Calculated properties

| Crystal | System | Theory | Remark | Initial-state O 1s binding energy relative to the average for oxygen in the defect-free film [eV] | O 1s binding energy shift without final-state effects, relative to the same atom in the absence of the defect [eV] |
|---|---|---|---|---|---|
| amorphous InGaZnO4 quenched at 270 K/ps | O atom (bonded to 1 In, 1 Ga and 1 Zn; 3.73 Å from the defect) at interstitial H (charge +1; as a hydroxyl; nearest metals Ga at 2.4 Å, In at 2.6 Å, In at 2.8 Å, Zn at 2.9 Å and Ga at 3.1 Å) | r2SCAN | not checked against measurements; a learned potential made the glass; without the cell's charged background, about 0.2 eV higher per unit of positive charge; with the core hole its sign may differ | 0.27 | 0.43 |
| a-InGaZnO (In:Ga:Zn = 10:1:1) | O atom (bonded to 3 In; 3.72 Å from the defect) at interstitial H (charge -1; as H on metal; nearest metals In at 1.8 Å, In at 1.8 Å, In at 3.2 Å, In at 3.3 Å and In at 3.5 Å) | r2SCAN | not checked against measurements; a learned potential made the glass; usually not the lowest form at this charge; includes a lasting rearrangement of the glass; without the cell's charged background, about 0.2 eV higher per unit of positive charge; with the core hole its sign may differ | -0.27 | -0.23 |
| In-Ga-O in the amorphous phase (In:Ga at. ratio 3:1) | O atom (of a hydroxyl; neighbours In at 2.18 Å (which has 5 O), In at 2.25 Å (5 O), In at 2.29 Å (6 O); H at 1.007 Å; 1.01 Å from the defect) at interstitial H (charge +1; as a hydroxyl; nearest metals In at 2.5 Å, In at 2.7 Å, In at 2.7 Å, Ga at 2.8 Å and Ga at 2.9 Å) | r2SCAN | not checked against measurements; a learned potential made the glass; includes a lasting rearrangement of the glass; without the cell's charged background, about 0.2 eV higher per unit of positive charge; with the core hole its sign may differ | 1.16 | 0.99 |